DFT results

Calculations on the (11-1) surface of Ba2GeAs2 (P21/c) (ending in As over Ba) with r²SCAN+rVV10 yield a Δz of surface As (positive away from the slab center) of -0.08 Å.
With r²SCAN+rVV10, we obtain for the (10-11) surface plane of La5Sb3Br (P6_3/mcm, #193) (terminated by a half-occupied layer of Br over La) a Δz of surface Br (positive away from the slab center) of 0.37 Å.
Calculations on the (001) surface of TcSbO2F8 (P21/c) (ending in half a plane of F over half a plane of F, O, F and TcF2) with r²SCAN+rVV10 yield a Δz of surface F (positive away from the slab center) of -0.04 Å.
Calculations on the (01-12) surface plane of AlScCO (R-3m, #166) (terminated by Al over O) with r2SCAN yield a Δz of surface Al (positive away from the slab center) of -0.35 Å.
With r2SCAN, we obtain for the (110) surface plane of CoBe5 intermetallic (F-43m, #216) (terminated by a half-occupied layer of Be over CoBe3) a Δz of surface Be (positive away from the slab center) of -0.13 Å.
With r2SCAN, we obtain for the (100) surface plane of Sc6GeS4 (Cmcm, #63) (terminated by Sc6GeS4 over Sc6GeS4) a Δz of surface S (positive away from the slab center) of 0.07 Å and a Δz of surface Ge (positive away from the slab center) of -0.01 Å.
With r2SCAN, we obtain for the (001) surface plane of zirconium platinum silicide (ZrPtSi) (Pnma, #62) (terminated by Pt over Si) a Δz of surface Pt (positive away from the slab center) of -0.28 Å.
With r2SCAN, we obtain for the (100) surface plane of SrAuAl2 intermetallic (Cmcm, #63) (terminated by SrAuAl2 over SrAuAl2) a Δz of surface Sr (positive away from the slab center) of -0.05 Å, a Δz of surface Au (positive away from the slab center) of -0.07 Å and a Δz of surface Al (positive away from the slab center) of 0.12 Å.
Calculations on the (101) surface plane of nickel antimonide (Ni5Sb2) (C2/m, #12) (terminated by Ni5Sb2 over Ni5Sb2) with r2SCAN yield a Δz of surface Sb (positive away from the slab center) of 0.17 Å and a Δz of surface Ni (positive away from the slab center) of -0.10 Å.
Calculations on the (100) surface plane of titanium tantalum carbide (Ti4TaC5) (I4/m, #87) (terminated by TiC over TiC and TaC) with r2SCAN yield a Δz of surface C (positive away from the slab center) of -0.01 Å and a Δz of surface Ti (positive away from the slab center) of -0.09 Å.
With r2SCAN, we obtain for the (001) surface of BaPt(PO4)2 (C2/m) (ending in half a plane of Ba over O) a Δz of surface Ba (positive away from the slab center) of -0.35 Å.
Calculations on the (10-17) surface plane of ilmenite NbLiO3 (terminated by O over a half-occupied layer of Li, O and Nb2O2) with r2SCAN yield a Δz of surface O (positive away from the slab center) of -0.08 Å.